We ran r²SCAN on K3InBr4 (I4/mmm) (under biaxial strain of +3.6% in the (001) plane, other dimensions fixed) and found that its energy difference ΔE with respect to the unstrained lattice is 11.20 meV per atom and its avg. in-plane stress (+ = tension) is 1.229 GPa.
When Pb6S5 (C2/m) (+2% biaxial strain in the (001) plane, other dimensions held) is calculated with HISS, the energy difference ΔE with respect to the unstrained lattice is 6.584 meV per atom and the avg. in-plane stress (+ = tension) is 1.886 GPa.